{"compound": "tetragonal RuRhNiAl3", "space_group": "#99", "system": "Ga at the Al position (next to 6 Al, 4 Ni and 4 Ru), 1 of 12 replaced", "method": "r2SCAN+rVV10", "mean density of states in a window of roughly ±0.4 eV centred on E_F [states/eV per atom]": 0.297}